Computed values

RuRh3As12 (R-3) was studied in DFT-r2SCAN, where its volume equals 19.2 Å³ per atom. In2S3 (Pbcn) was studied in r2SCAN+rVV10, where its lowest optical vibration equals 60 cm⁻¹ and its highest vibration at Γ, with the longitudinal shift equals 366 cm⁻¹. tetragonal Ag$_{2}$PbBr$_{4}$ (I4/mmm, No. 139) was studied in DFT-r2SCAN, where its energy of formation equals -0.67 eV per atom. Sm3AuSnS7 (P63) was studied in DFT-r2SCAN (remark: 4f levels left out), where its calculated band gap equals 2.13 eV. monoclinic Pb$_{3}$Bi$_{2}$O$_{2}$F$_{2}$ (P2/m, No. 10) was studied in a learned potential, on a structure that the potential relaxed and DFT didn't, where its volume by a learned potential, on a structure that it relaxed and DFT didn't equals 24.25 Å³ per atom, its formation energy by a learned potential, on a structure that it relaxed and DFT didn't equals -1.166 eV per atom and its energy above rivals by a learned potential, on a structure that it relaxed and DFT didn't equals 118 meV per atom. Within r2SCAN+rVV10, orthorhombic Na$_{2}$HfCl$_{6}$ (sodium hexachlorohafnate) (P2$_{1}$2$_{1}$2$_{1}$, No. 19) is found to have a net moment of 0.00 μB per atom. Within DFT-r2SCAN, tetragonal Y$_{2}$SbO$_{2}$ (I4/mmm, No. 139) is found to have a net moment of 0.00 μB per atom. Within DFT-r2SCAN, hexagonal BeRh$_{2}$SiO$_{6}$ (P$\bar{6}$m2, No. 187) is found to have a calculated least direct gap of 0.91 eV. monoclinic IrSiS (P2$_{1}$/c, No. 14) (temperature: 300) was studied in Boltzmann equation in r2SCAN, where its mean lattice thermal conductivity in r2SCAN at 300 K equals 29.6 W/(m K). monoclinic Ti$_{3}$Sn$_{4}$Ge$_{2}$F$_{24}$ (C2, No. 5) was studied in DFT-HSE06, where its calculated band gap equals 4.06 eV. pyrite-type magnesium ditelluride (Pa$\bar{3}$, No. 205) was studied in r2SCAN+rVV10, averaged at 300 K, where its mean hole mass equals 0.57 mₑ. orthorhombic TlBiSe$_{2}$ (thallium bismuth diselenide) (Amm2, No. 38) was studied in DFT-PBE, where its volume equals 33.2 Å³ per atom.